First-principles data

AM05 gives ordered Ge₁.₅Si₁.₅N₄ (space group C2, #5) a calculated E_g of 3.00 eV.